a TiO2/GeO2 superlattice (anatase structure, (100) orientation) (2 and 2 cation planes in turn, stress-free, space group Pmna, the ideal anatase cell's axes, single domain at 0 K and fixed strain) was studied in LDA (remark: the same calculation in r2SCAN+rVV10 missed its lab check), where its permittivity between fields of ±1 MV/cm (normal to the layers) equals 20.1, its polarization induced by 1 MV/cm (normal to the layers) equals 1.69 μC/cm² and its energy density stored at 1 MV/cm (normal to the layers) equals 0.84 J/cm³.
Within r2SCAN+rVV10 with PBEsol's Born charges and ε∞, yttrium- and molybdenum-doped TiO2 anatase (2 Y and 1 Mo in place of titanium in 16 formula units) (lowest-energy configuration in the search, zero-stress geometry, symmetry P1, a ≤ b along the parent anatase axes, single-domain crystal at constant strain, 0 K) (remark: this method missed its lab check; the cell is polar, so this may be a frozen ferroelectric's response) is found to have a permittivity between fields of ±1 MV/cm (along b) of 47.0, a polarization induced by 1 MV/cm (along b, in the stiffer sense) of 3.97 μC/cm², an energy density stored at 1 MV/cm (along b, in the stiffer sense) of 1.97 J/cm³, a polarization induced by 1 MV/cm (along b, in the softer sense) of 4.18 μC/cm² and an energy density stored at 1 MV/cm (along b, in the softer sense) of 2.12 J/cm³.
Within LDA, Ruddlesden-Popper Sr4Ti3O10 with 1 Sr replaced by K and 1 Ti replaced by Ta per 2 formula units (lowest-energy configuration found, zero stress, SG C2, ideal RP axes a ≤ b, single-domain, 0 K, strain held fixed) (remark: the same calculation in r2SCAN+rVV10 missed its lab check) is found to have a permittivity between fields of ±1 MV/cm (along b) of 86.2, a polarization induced by 1 MV/cm (along b) of 7.54 μC/cm² and an energy density stored at 1 MV/cm (along b) of 3.61 J/cm³.
Within r2SCAN+rVV10 with PBEsol's Born charges and ε∞, a perovskite BaTiO3/BaZrO3 (111) superlattice (3 and 1 cation planes in turn, stress-free, space group Cm, pseudocubic axes a ≤ b ≤ c, single domain at 0 K and fixed strain) (remark: this method missed its lab check; functionals give different space groups; seems to include a switch that may be irreversible; the cell is polar, so this may be a frozen ferroelectric's response) is found to have a permittivity between fields of ±1 MV/cm (normal to the layers) of 148, a polarization induced by 1 MV/cm (normal to the layers, in the stiffer sense) of 7.35 μC/cm², an energy density stored at 1 MV/cm (normal to the layers, in the stiffer sense) of 3.62 J/cm³, a polarization induced by 1 MV/cm (normal to the layers, in the softer sense) of 18.71 μC/cm² and an energy density stored at 1 MV/cm (normal to the layers, in the softer sense) of 5.32 J/cm³.